We ran DFT-LDA on Al-doped polar orthorhombic HfO2 (Pca2₁) with Al on 12.5% of cation sites and charge-compensating vacancies on 3.12% of O sites ((111) film at 0% biaxial strain, one quasi-random Hf28Al4O62 cell, single domain, axis 1 the long one and 3 along the polarization as counted from fluorite) (remark: not checked against measurements; a more distorted form of the stress-free polar phase is lower) and found that its piezoelectric constant d33,f of a clamped film (along its normal) is -2.23 pm/V.

We ran r²SCAN-D4//ωB97X-D3(BJ) on the gas-phase ion-pair formation e⁻ + MoCl(PMe3) → Mo(PMe3)⁺ + Cl⁻ + e⁻ (remark: not checked against measurements) and found that its thermochemical threshold energy at 0 K is 6.44 eV.

When orthorhombic HfO2 (space group Pbca, antipolar) (clamped to the polar phase's (011) plane at +3% biaxial strain, in its own lowest orientation) is calculated with r²SCAN+rVV10 (remark: not checked against measurements), the shortest edge of the pseudocubic cell is 5.001 Å, the middle edge of the pseudocubic cell is 5.077 Å and the longest edge of the pseudocubic cell is 5.388 Å.

When Mg2Ni3P in #166 (r2SCAN structure) is calculated with LAK + Boltzmann transport with a constant relaxation time (remark: the same calculation in r2SCAN missed its lab check on Hall coefficients for a constant mean free path; so anisotropic that a polycrystal's value can lie far from the mean), the ordinary weak-field Hall coefficient at 295 K (negative if electron-like) (field along a) is -1.50 ×10⁻¹⁰ m³/C, the ordinary weak-field Hall coefficient at 295 K (negative if electron-like) (field along c) is -5.06 ×10⁻¹⁰ m³/C and the ordinary weak-field Hall coefficient at 295 K (negative if electron-like) (averaged over directions) is -2.69 ×10⁻¹⁰ m³/C.

When the migration of a substitutional In impurity atom into a neighboring V_Al in Al in #225 (2.83 Å jump with fractional vector 0, 0.5, 0.5) is calculated with r²SCAN + a wind-force scattering model (remark: this method missed its lab check), the electron-wind coefficient K, the wind's effective charge times the resistivity (negative if pushed along the electron flow) (current along the jump) is -81 μΩ cm.

We ran r²SCAN+rVV10 on β-phase Si3N4(0001) with 6.0 NH2 and 6.0 NH per square nanometre and SiF4 adsorbed on it (coverage 0.67 per nm², intact) and found that its deformation energy of the surface is 0.54 eV, its deformation energy of the adsorbate is 2.55 eV, its interaction energy of the deformed adsorbate and surface is -3.89 eV, its nonlocal dispersion term of the adsorption energy is -0.26 eV, its zero-point energy change on adsorption is 0.02 eV and its highest harmonic wavenumber of the adsorbate is 927 cm-1.

When the etch step (*Ge)3GeH + H2O(g) + H2O(g) → (*Ge)2GeH(OH) + *GeH + H2O(g) (H2O breaking the Ge-Ge back bond, with a second H2O as the proton's relay) on Ge(111), with one H on each top Ge atom (1.25 nm² cell) is calculated with HSE06-D3(BJ)//r²SCAN+rVV10 (remark: not checked against measurements), the co-adsorption energy of both molecules before reaction (negative if bound) is -0.47 eV, the reaction energy (from the separated reactants to the separated products) is 1.04 eV, the reaction energy (from the separated reactants to the adsorbed products, before desorption) is 0.77 eV and the desorption energy of the gaseous product is 0.26 eV.

We ran GGA-PBEsol on 12.5 cation% Ge-substituted m-phase ZrO2 (P21/c) with sequential dopant filling of contiguous cation layers stacked along the a direction of the polar phase (stress-free, Zr28Ge4O64 cell) (remark: not checked against measurements) and found that its mean optical permittivity is 5.28.

We ran r²SCAN+rVV10 on wurtzite ZnO:Sc with 4.17% cation-site substitution and 2.08% of cation sites vacant for charge compensation (stress-free, one quasi-random Zn45Sc2O48 cell, single domain) (remark: this method missed its lab check) and found that its piezoelectric constant d31 is -9.3 pm/V and its piezoelectric constant d15 is -13.6 pm/V.

We ran ωB97M-V/SMD//B3LYP-D4 with no outer waters on the aqueous conversion of [Ga(CH3N5)(OH)2(H2O)3]⁺ (octahedral, singlet, ligand bound by 1 ring N, protonated at ring N) to [Ga(CH2N5)(OH)(H2O)4]⁺ (octahedral, singlet, ligand bound by 1 ring N) (balanced by liquid water; ligand, in any protonation state: 5-aminotetrazolate) (remark: not checked against measurements) and found that its standard Gibbs energy change at 25 °C is 2.3 kJ/mol.

When a surface Ru atom (bonded to H and 9 Ru, and to C of the adsorbate; 1.2 Å below the adsorbate-free surface's top heavy atom) beside intact adsorbed Ru(EtCp)2 on Ru(0001)-p(2×2)-O (θ = 1/4, hcp sites) (coverage 0.99 per nm²) is calculated with r²SCAN+rVV10, the bond length Ru-H is 1.96 Å, the shortest bond length Ru-Ru is 2.58 Å, the longest bond length Ru-Ru is 2.72 Å and the bond length Ru-C (to the adsorbate) is 2.34 Å.

We ran RPBE on r²SCAN+rVV10 geometries on one Pt atom on free-standing monolayer GaSe with one Se vacancy in the upper face (remark: the same calculation in r2SCAN+rVV10 missed its lab check; the path crosses beside the opening) and found that its energy relative to the free atom (at the transition state for passing through) is -2.70 eV.

When Hf on C's site in C in Fd-3m (net spin 1 μB at charge +1 and 0 μB at charge 0) is calculated with DD-r²SCAN (remark: such barriers missed their lab check, and real ones can be far lower), the Marcus capture barrier (hole capture at charge 0) is 0.10 eV.

When P in place of one Nb atom in the top plane of the Nb(110) surface is calculated with BEEF-vdW on rescaled rev-vdW-DF2 geometries (remark: the same calculation in rev-vdW-DF2 missed its lab check on pure metals), the substitution energy (P taken from gaseous PH3 minus 3/2 H2, Nb returned to solid Nb) is -1.98 eV and the segregation energy (from the like site 4.6 Å deep, negative if this site is favored) is -0.74 eV.

When a Ga atom (bonded to 5 O; to 6 O without the defect; 3.98 Å from the defect) at an O vacancy holding two H (charge 0; as two H on metals; the missing O was bonded to 3 Ga; nearest metals Ga at 1.8 Å, Ga at 2.0 Å, Ga at 2.4 Å, Ga at 2.8 Å and Zn at 3.2 Å) in amorphous In-Ga-Zn oxide (In:Ga:Zn = 1:4:1) is calculated with LAK on r²SCAN geometries (remark: such values missed their lab check; a learned potential made the glass), the quadrupole coupling C_Q of ⁷¹Ga is 14.4 MHz.

We ran HSE06 on r²SCAN geometries on an O atom (bonded to 1 In and 2 Ga; 3.08 Å from the defect) at an O vacancy holding two H (charge +2; as one H on metal and a hydroxyl; the missing O was bonded to 1 Ga and 2 Zn; nearest metals Ga at 2.1 Å, Zn at 2.2 Å, Zn at 2.5 Å, Zn at 3.3 Å and Ga at 3.9 Å) in amorphous InGaZnO4 of low density (5.53 g/cm³) (remark: such values missed their lab check; a learned potential made the glass) and found that its quadrupole coupling C_Q of ¹⁷O is 5.76 MHz.

When the Σ75 (7-51)[11-2] symmetric tilt grain boundary in bcc W is calculated with PBEsol + Landauer transport (remark: the same calculation in r2SCAN missed its lab check), the specific resistance is 1.09 fΩ m², the mean electron reflection probability is 49.9 % and the Landauer conductance per area is 0.4555 ×10¹⁵ S/m².

When the Si-terminated (112) slab of tetragonal WSi2 with Ga substituted at one Si site 2.5 Å below the surface is calculated with r²SCAN+rVV10 on rescaled rev-vdW-DF2 geometries (remark: the same calculation in rev-vdW-DF2 missed its lab check on pure metals), the substitution energy (Ga taken from gaseous GaH3 minus 3/2 H2, Si returned to solid Si) is -0.89 eV and the segregation energy (from the like site 4.4 Å deep, negative if this site is favored) is 0.07 eV.

When the reaction Al(CH3)3* → Al(CH3)2* + CH3* on Al-terminated θ-CuAl2(001) precovered with 15.7 Al per nm² (1.46 nm² cell) is calculated with harmonic transition-state theory on r²SCAN+rVV10//rev-vdW-DF2 (remark: the same calculation in rev-vdW-DF2 missed its lab check on clean surfaces' barriers; the surface itself rearranges; an adsorbed state may be short-lived), the log10 of the forward rate constant in s⁻¹ (200 °C) is 12.8, the log10 of the forward rate constant in s⁻¹ (300 °C) is 12.9 and the log10 of the forward rate constant in s⁻¹ (400 °C) is 12.9.

We ran B2GP-PLYP-D3(BJ)//ωB97X-D3(BJ) on the gas-phase dissociative electron attachment e⁻ + NiCl2(NMe3) → NiCl(NMe3) + Cl⁻ (remark: not checked against measurements) and found that its thermochemical threshold energy at 0 K is -0.62 eV.

We ran ωB97M-V//ωB97X-D3(BJ) on dissociative ionization of gaseous GeH2I into GeH2 + I⁺ + 2 e⁻ by electron impact (remark: not checked against measurements) and found that its thermochemical threshold energy at 0 K is 12.02 eV.

We ran r²SCAN+rVV10 on tetragonal (P42/nmc) ZrO2 with S on 6.25% of the anion sites (stress-free, Zr32O60S4 cell) (remark: not checked against measurements; the tetragonal cell is distorted, and is tetragonal only on average) and found that its Hill bulk modulus is 177 GPa and its Hill shear modulus is 58 GPa.

When the reaction H2* + F* → HF* + H* on Al-terminated Al3Ti(110) is calculated with optB88-vdW//rev-vdW-DF2 (remark: not checked against measurements), the reaction energy (each species adsorbed separately) is 1.26 eV.

When an In atom (with a share of the trapped electrons; neighbours O at 2.11, 2.20, 2.20, 2.22 and 2.49 Å; nearest metal In at 2.84 Å; 2.12 Å from the defect) at an O vacancy (charge 0; the missing O was bonded to 3 In and 1 Ga; nearest metals In at 2.0 Å, In at 2.1 Å, In at 2.3 Å, Ga at 2.6 Å and In at 3.5 Å) in non-crystalline In–Ga–Zn oxide with [In]:[Ga]:[Zn] = 5:1:3 is calculated with r²SCAN (remark: such values missed their lab check, which had only other elements; a learned potential made the glass; it may ionize in a larger cell; the sign means little, as η is near 1), the quadrupole coupling C_Q of ¹¹⁵In is -203 MHz and the field-gradient asymmetry η is 0.81.